We ran optB88-vdW//rev-vdW-DF2 on the reaction RuO(cymene)* → Ru(cymene)* + O* on Ru(0001) (cymene: p-cymene) (remark: this method puts whole depositions too far uphill) and found that its energy of reaction with all species adsorbed separately is -0.56 eV. We ran r²SCAN+rVV10//rev-vdW-DF2 on CH3 on the Si-terminated C49-TiSi2(021) surface (a < c < b) (remark: the same calculation in rev-vdW-DF2 missed its lab check on binding energies) and found that its Gibbs free energy change on adsorption (harmonic) at 200 °C and 10 Pa is -1.41 eV, its Gibbs free energy change on adsorption (harmonic) at 300 °C and 10 Pa is -1.17 eV and its Gibbs free energy change on adsorption (harmonic) at 400 °C and 10 Pa is -0.93 eV. We ran ωB97M-V/SMD//B3LYP-D4 with 12 explicit outer waters plus a DLPNO-CCSD(T) correction found without them on the aqueous equilibrium [Ru(OH)(H2O)5]⁺ ⇌ [Ru(OH)2(H2O)4] + H⁺ (remark: the same calculation in ωB97M-V/SMD missed its lab check; the method's mean absolute error on like measurements is 1.9 log units) and found that its negative base-10 logarithm of the acid dissociation constant at 25 °C is 10.8. We ran r²SCAN on F-doped SnO2 (P42/mnm, 1.04% of O sites substituted, 5.7×10²⁰ cm⁻³) (periodic charge-neutral doping, pristine r2SCAN lattice constants, SOC not included) (remark: the same calculation in HSE06 missed its lab check) and found that its Fermi level position with respect to the valence band edge (EF − Ev) is 2.641 eV, its upward shift of the absorption onset energy is 0.983 eV, its electron optical mass is 0.345 m0 and its intraband plasma frequency is 1.51 eV. We ran HSE06 on the B(C) defect in beta-SiC (3C polytype, charge +1, spin 1, about C3v symmetry, nucleus: B with 4 Si at 1.93 to 2.02 Å, part of the defect and with the most spin) (remark: the ground state is unsure) and found that its ¹¹B quadrupolar coupling constant CQ is -2.18 MHz, its quadrupolar asymmetry parameter ηQ is 0.00, its Voronoi atomic spin population ρ is 0.621 electrons, its s-orbital spin population in the atom's PAW sphere is 0.017 electrons and its integrated p spin density inside the atomic PAW sphere is 0.357 electrons. When the Nb–Mo pair (neutral atoms, isolated) (lowest state found, referenced to the free atoms) is calculated with scalar-relativistic Hartree-Fock (remark: not checked against measurements), the interatomic potential at 0.7 Å is 849.4 eV, the interatomic potential at 0.8 Å is 517.1 eV, the interatomic potential at 0.9 Å is 310.5 eV, the interatomic potential at 1 Å is 186.1 eV, the interatomic potential at 1.1 Å is 112.4 eV and the interatomic potential at 1.2 Å is 68.27 eV. We ran RPBE on the hcp Ru(0001) / D513 Pd2Al3(11-20) junction (bottom layer first, 12 lower to 2 upper surface cells, strain at most 2.4%, close-packed rows parallel) (remark: the same calculation in r2SCAN missed its lab check; an idealized interface) and found that its Wad (Pd2Al3 on Ru) is 2.93 J m⁻². We ran transition-state theory on rev-vdW-DF2//r²SCAN+rVV10 on tetrakis(dimethylamido)hafnium adsorbed on a full inhibitor layer of ethanol (bound by EtOH → C2H5O* + ½ H2; 5.9 per nm²) on clean (110) facet of Mo (1.54 nm² slab cell, gas phase at 10 Pa) (remark: not checked against measurements; with estimated vibrations) and found that its log10 θ_mol,eq (fractional, non-reactive) at 250 °C is -10.8. We ran HSE06 on r²SCAN geometries on an In atom (neighbours O at 2.09, 2.14, 2.20, 2.28 and 2.31 Å; H at 1.83 Å; nearest metal Zn at 3.00 Å; 1.83 Å from the defect) at an O vacancy holding one H (charge -1; as H on metal; the missing O was bonded to 3 In and 1 Zn; nearest metals Zn at 1.7 Å, In at 2.0 Å, In at 2.3 Å, In at 2.3 Å and Zn at 3.0 Å) in InGaZnO4 (amorphous) (remark: such values missed their lab check, which had only other elements; a learned potential made the glass; it may ionize in a larger cell; metals trap two of the electrons, and in HSE06 such forms are almost never as stable as charge +1) and found that its ¹¹⁵In nuclear quadrupole coupling constant (C_Q) is 295 MHz and its ηQ is 0.36. We ran HSE06 ΔSCF on r²SCAN+rVV10 geometries on a C atom (bonded to 3 H and C; one of 3 alike) of intact adsorbed GaEt3 on hydroxylated α-Al2O3(0001), with 15.3 bridging OH per nm² (coverage 0.73 per nm²) (remark: its lab check passed, but had no case like this) and found that its carbon 1s ionisation energy referred to the adsorbate-free surface's vacuum level after calibration against a single measured line is 288.85 eV. We ran PW6B95-D3(BJ)//ωB97X-D3(BJ) on an intermediate of the gas-phase protolysis MoO2Br2 + N2H4 → MoO2(NH2NH)Br + HBr (singlet, whose only reacting bonds are the old H-N and the new Mo-N) (remark: not checked against measurements) and found that its H_rel (298 K, separated reactants as zero) is 10.1 kJ/mol. We ran r²SCAN+rVV10//rev-vdW-DF2 on the reaction N2H4* + CH3O* → CH3OH* + NH2NH* on N-terminated ε-TaN(10-11) (remark: the same calculation in rev-vdW-DF2 missed its lab check) and found that its activation energy relative to the separately adsorbed reactants is 1.17 eV.